NbAl3 (I4/mmm), Y on Al's site, the lowest of the inequivalent sites, rich limits set by the pure elements or spontaneous vacancies, ignoring other compounds by optB86b-vdW on r²SCAN geometries (remark: not checked against measurements) -> Y impurity formation energy in the Nb-rich limit, referenced to bulk Y 1.04 eV, Y impurity formation energy in the Al-rich limit, referenced to bulk Y 1.60 eV
extra Rh atom in organosilicate glass (SiCOH), CH2 bridge fraction 25%, charge -1, Fermi level at mid-gap, mean over cells' lowest sites by r2SCAN (remark: not checked against measurements; the glass is a bond-switching model) -> E_sol (ref. bulk Rh) 3.91 eV, E_sol (ref. free Rh atom) -1.49 eV
TiC (Fm-3m), La on Ti's site, rich limits set by the pure elements or spontaneous vacancies, ignoring other compounds by optB86b-vdW on r²SCAN geometries (remark: not checked against measurements) -> La impurity formation energy in the Ti-rich limit, referenced to bulk La 6.04 eV, La impurity formation energy in the C-rich limit, referenced to bulk La 5.18 eV
hafnium (P63/mmc, No. 194), Zr_Hf defect by RPBE on r²SCAN geometries (remark: not checked against measurements) -> dissolution energy of Zr, referenced to bulk Zr 0.00 eV